Calculated properties

| Formula | Space group | Method | Field gradient Vzz (Au) [×10²¹ V/m²] | Field gradient's asymmetry (Au) | Quadrupole coupling size (Au) [MHz] | Highest NQR line (Au) [MHz] |
|---|---|---|---|---|---|---|
| monoclinic Ca-Au-In compound Ca₄AuIn | C2/c, #15 | DFT (r2SCAN) | 17.1 | 0.33 | 226 | 115 |